First-principles data

[SevenNet-0 (machine-learned potential)] PdPtGeSi [Pm], +1.5% biaxial strain in the (001) plane: volume = 16.2 Å³ per atom
[PET-OMat-S (machine-learned potential)] MnNbP₂ [#164]: bulk modulus = 139 GPa
[PET-OMat-S (machine-learned potential)] LiCuMn₂O₄ [#2], -2.4% biaxial strain parallel to (001): volume = 11.6 Å³ per atom
[MACE-MPA-0 (machine-learned potential)] Ge₂V₃C₃Sn₂ [#156]: shear modulus (Hill average) = 21.00 GPa, Young's modulus (Hill average) = 58.60 GPa, elastic constant C11 = 117.0 GPa, elastic constant C12 = 76.61 GPa, elastic constant C13 = 78.31 GPa, elastic constant C33 = 145.1 GPa
[MACE-MPA-0 (machine-learned potential)] Pt₂PdNiSi₄ [#6]: lowest optical phonon at the zone centre (negative if imaginary) = 62.57 cm⁻¹
[PBE+U] K₂TaSbO₆ [#225] (remark: without LO-TO splitting): highest zone-center phonon frequency = 831 cm⁻¹
[r2SCAN] ordered Sc₀.₅In₀.₅N [#123]: shear modulus (Hill average) = 126.6 GPa, Young's modulus (Hill average) = 313.1 GPa, elastic constant C11 = 395.1 GPa, elastic constant C12 = 76.44 GPa, elastic constant C13 = 131.7 GPa
[PBE] TaMo [#65], +2.25% biaxial strain parallel to (100): density of states within about 0.2 eV of the Fermi level = 0.759 states/eV per atom, mean Fermi velocity = 6.278 10⁵ m/s, energy relative to the unstrained cell = 19.13 meV/atom, mean in-plane stress, positive in tension = 7.764 GPa
[SCAN] CaRhO₂S [#123]: calculated band gap = 0.00 eV
[PET-OMAD-S (machine-learned potential)] BaAl2ZrO6 [R32], at 4 GPa: volume = 10.6 Å³ per atom
[PBEsol] Hg₂Cd₃S₂Se₃ [#160]: calculated band gap = 0.00 eV
[rigid-ion Morse (force field)] GeSi2O6 [C2], +1.6% biaxial strain in the (001) plane: energy relative to the unstrained cell = 1.593 meV/atom, mean in-plane stress, positive in tension = 1.126 GPa